amorphous InGaZnO4 (cooled at 3 K/ps), Zn atom (bonded to 4 O; 3.73 Å from the defect) at an O vacancy holding one H (charge +1; as H on metal; the missing O was bonded to 2 Ga and 1 Zn; nearest metals Ga at 1.8 Å, Ga at 2.0 Å, Zn at 2.7 Å, Zn at 2.9 Å and Zn at 3.2 Å) by LAK on r2SCAN geometries (remark: such values missed their lab check; a learned potential made the glass) -> ⁶⁷Zn C_Q -22.2 MHz